compound  symmetry  method  V/N [A^3/atom]
FeHfMnSn₂  I-4m2  PET-OMat-S (machine-learned potential)  19.1